DFT results

According to optB88-vdW, CsCl-type RuGa ((001) biaxial strain, ε_∥ = +1.5%, ε_⊥ = 0) has a density of states within about 0.2 eV of the Fermi level of 0.996 states/eV per atom, a mean Fermi velocity of 4.469 10⁵ m/s, an energy relative to the unstrained cell of 8.111 meV/atom and a mean in-plane stress, positive in tension of 5.863 GPa.

At the HSE level, CoNi5Si3 (I-4m2, tetragonal) (in the unit cell of CoPt5Si3) shows a density of states within about 0.2 eV of the Fermi level of 0.281 states/eV per atom.

At the AM05 level, Zr2S3 (C2/m) (-1.5% uniaxial strain along [100]) shows a density of states within about 0.2 eV of the Fermi level of 0.469 states/eV per atom.

According to LDA, MgCoCuZn (Pmmm, orthorhombic) (in the unit cell of MgRhCuZn) has a density of states within about 0.2 eV of the Fermi level of 0.578 states/eV per atom, a mean Fermi velocity of 3.253 10⁵ m/s and a largest spin moment on one atom of 0.000 μB.

According to PBEsol+SOC, KCoBr3 (P63/mmc, hexagonal) (AFM, alternating (0001) planes) has a density of states within about 0.2 eV of the Fermi level of 1.459 states/eV per atom, a largest spin moment on one atom of 2.293 μB and a largest orbital moment on one atom, in size of 0.419 μB.

According to rev-vdW-DF2, SbInPAs (R3m) (at 1 GPa) has a density of states within about 0.2 eV of the Fermi level of 0.209 states/eV per atom and a mean Fermi velocity of 4.903 10⁵ m/s.

At the LDA (VWN)+SOC level, Ti2NbMo3 (R-3m, rhombohedral) shows a density of states within about 0.2 eV of the Fermi level of 0.683 states/eV per atom.

According to HSE, Mg2Cu (P-3m1, trigonal) (in the unit cell of Al2Cu) has a density of states within about 0.2 eV of the Fermi level of 0.247 states/eV per atom.

At the r²SCAN level, MnFe3PdNi3 (Imm2) shows a density of states within about 0.2 eV of the Fermi level of 0.676 states/eV per atom, a spin polarisation near the Fermi level of -65.68 % and a largest spin moment on one atom of 3.564 μB.

At the GGA-PBEsol level, MoNi2Zn (P4/mmm, tetragonal) shows a density of states within about 0.2 eV of the Fermi level of 0.681 states/eV per atom and a mean Fermi velocity of 3.767 10⁵ m/s.

At the r2SCAN+rVV10 level, MgHg3S2Se2 (R-3m, rhombohedral) shows a density of states within about 0.2 eV of the Fermi level of 0.383 states/eV per atom.

According to GGA-PBEsol, TiWAl6 (C2/m, monoclinic) (+0.5% strain applied along the [100] axis) has a density of states within about 0.2 eV of the Fermi level of 0.236 states/eV per atom, an energy relative to the unstrained cell of 0.276 meV/atom and a uniaxial stress, positive in tension of 1.218 GPa.